formula & space group & system & functional & remark & result & measured \\
\hline
Co$_{4}$Ni$_{8}$Cu & No. 12 & - & EAM (force field) & - & bulk modulus K 176 GPa & - \\
CaV$_{2}$Ga$_{4}$ & No. 139 & neutral vanadium vacancy defect (Va$_{\mathrm{V}}$), 28 atoms per supercell & DFT (PBEsol) & doubtful: the cells may be in different spin or electronic states, so their differences needn't come from the stated change & density of states N(E) averaged over approximately E$_{F}$ ± 0.4 eV 0.586 states/eV per atom & - \\
Sn$_{6}$GaBi & No. 123 & - & DFT (r2SCAN) & - & enthalpy of formation 0.24 eV atom⁻¹ & - \\
HfAu$_{2}$Al & No. 194 & - & MACE-MPA-0 (machine-learned potential) & without LO-TO splitting & highest optical phonon frequency at Γ 279 cm⁻¹ & - \\
TiTe$_{2}$ & No. 186 & - & MACE-MPA-0 (machine-learned potential) & doubtful: it includes the strain energy of another functional's geometry & enthalpy of formation -0.72 eV atom⁻¹ & TiTe2 (P-3m1): formation enthalpy -50.9 kcal/mol, or -0.736 eV/atom \\
Mo$_{3}$Se$_{4}$Te$_{2}$ & No. 8 & - & rVV10 & - & bulk modulus K 46 GPa & - \\
BaAg$_{2}$SiSe$_{2}$Te$_{2}$ & No. 5 & (100) surface, 14.7 Å thick & SevenNet-l3i5 (machine-learned potential) & - & surface energy per unit area 0.12 J/m2 & - \\
WCr & Pm-3m & (110) surface, 10.6 Å film & DFT (r2SCAN) & - & density of states N(E) averaged over approximately E$_{F}$ ± 0.2 eV 0.779 states/eV per atom & - \\
lonsdaleite Ge & - & - & TASK & - & electron band mass 0.12 m_0 & Ge (Fd-3m): electron mass 1.64 m_e (heavy electrons (larger of two masses)) \\
Pb$_{2}$CdSnS$_{4}$ & No. 25 & neutral tin-on-lead antisite (Sn$_{\mathrm{Pb}}$) (site 2 of 2), 32-atom simulation cell, with respect to the elemental phases & DFT (r2SCAN) & - & E$_{f}$ 0.59 eV & - \\
Cu4NiSi2S7 & P1 & - & DFT (PBEsol) & - & unit-cell edge length a 5.199 Å; lattice parameter b 6.256 Å; c-axis lattice parameter 8.062 Å & - \\
ZrSe$_{2}$I$_{2}$ & - & nanosheet & TASK & - & ionization potential 6.11 eV & - \\
Al5NP4 & I-4 & neutral P vacancy, 30-atom cell & PBEsol+D3(BJ) & - & net μ$_{spin}$ per cell 0.978 μB; largest on-site spin moment 0.059 μB & - \\
trigonal LiNbO$_{3}$ & - & iridium dopant on a niobium site (Ir$_{\mathrm{Nb}}$), site fraction 1/8 & DFT (r2SCAN) & doubtful & ΔE$_{sub}$ 8.43 eV & - \\
Sb$_{2}$Te$_{3}$ & No. 164 & nanosheet, 3-layer stack & rVV10 & - & cleavage energy E$_{cl}$ 0.38 J/m2 & - \\
TaNb4Se2S2 & C2/m & - & rMS-RPBEl & - & density of states N(E) averaged over approximately E$_{F}$ ± 0.4 eV 0.503 states/eV per atom & - \\
SrAu$_{2}$Ga$_{2}$Sn & No. 164 & (11-20) surface, 4.5 Å thick & DFT (PBEsol) & - & electron work function 3.95 eV & - \\
Y$_{2}$Ge$_{3}$N$_{4}$O$_{3}$ & - & film with its surfaces parallel to the (100) planes, thickness ≈ 8 Å, indices referred to the ordered cell & HSE03 & - & calculated minimum direct band gap 1.694 eV & - \\
In$_{2}$GaTe$_{2}$Se & No. 5 & iodine dopant on a selenium site (I$_{\mathrm{Se}}$), site fraction 1/5 & DFT (PBEsol) & - & ΔE$_{sub}$ 0.16 eV & - \\
TaGe$_{2}$ & No. 153 & gallium dopant on a germanium site (Ga$_{\mathrm{Ge}}$), site fraction 1/18 & r2SCAN+SOC & - & density of states N(E) averaged over approximately E$_{F}$ ± 0.4 eV 0.295 states/eV per atom & - \\
skutterudite IrP$_{3}$ & No. 204 & tin dopant on a phosphorus site (Sn$_{\mathrm{P}}$), site fraction 1/24 & DFT (r2SCAN) & - & unit-cell edge length a 8.097 Å; average distance from the dopant site to its 4 nearest neighbors 2.510 Å; lattice volume change on a per-atom basis 2.024 % & - \\
Ca$_{2}$MgS$_{3}$ & No. 71 & (010) surface, 13.8 Å thick & HISS & - & calculated minimum direct band gap 4.328 eV & - \\
Sn & No. 194 & (0001) surface, 7.6 Å thick hydrogen-passivated film & DFT (PBEsol) & - & ionization potential 4.66 eV & - \\
SrAgO$_{2}$ & No. 12 & platinum dopant on a silver site (Pt$_{\mathrm{Ag}}$) (10-fold site), site fraction 1/6 & SCAN & - & net μ$_{spin}$ per cell 1 μB; largest on-site spin moment 0.543 μB & - \\
SrMgAu2Ge2 & P-3m1 & - & PET-MAD-S 1.6 (machine-learned potential) & - & frequency of the lowest Γ-point optical mode (negative values denote imaginary frequencies) 38.34 cm⁻¹ & - \\
CaCu$_{2}$Al$_{2}$ & No. 129 & - & DFT (r2SCAN) & - & unit-cell edge length a 4.168 Å; c-axis lattice parameter 10.25 Å & - \\
LaPtBN & No. 129 & - & r2SCAN+SOC & doubtful: it includes the strain energy of another functional's geometry & enthalpy of formation -1.24 eV atom⁻¹ & - \\
MgHfZrPd & No. 99 & - & PET-OMAD-S (machine-learned potential) & - & frequency of the lowest Γ-point optical mode (negative values denote imaginary frequencies) 118.2 cm⁻¹ & - \\
La$_{3}$Pt$_{2}$Zn$_{4}$ & No. 12 & neutral lanthanum self-interstitial (La$_{\mathrm{i}}$), 27 atoms per supercell & vdW-DF-cx & - & density of states N(E) averaged over approximately E$_{F}$ ± 0.4 eV 0.732 states/eV per atom & - \\
AlB2-type CrB$_{2}$ & - & zirconium dopant on a chromium site (Zr$_{\mathrm{Cr}}$), site fraction 1/8 & DFT (PBEsol) & doubtful & density of states N(E) averaged over approximately E$_{F}$ ± 0.4 eV 0.607 states/eV per atom; near-E$_{F}$ spin polarization 32.21 %; net μ$_{spin}$ per cell 6.003 μB; largest on-site spin moment 1.154 μB & - \\
MoPd$_{6}$Al & No. 123 & neutral molybdenum vacancy defect (v$_{\mathrm{Mo}}$), 32 atoms per supercell & OFR2 & - & density of states N(E) averaged over approximately E$_{F}$ ± 0.4 eV 0.605 states/eV per atom; net μ$_{spin}$ per cell 0.000 μB; largest on-site spin moment 0.000 μB & - \\
Cs$_{2}$O$_{8}$IBr & No. 119 & - & DFT (PBEsol) & - & electron band mass 0.73 m_0 & - \\